Formula & Space group & Theory & Bulk modulus [GPa] \\
\hline
calcium vanadium manganese phosphide (CaVMnP$_2$) & No. 119 & PET-OMat-S (machine-learned potential) & 54 \\
scandium titanium boride (ScTi$_2$B$_6$) & No. 191 & r²SCAN & 236 \\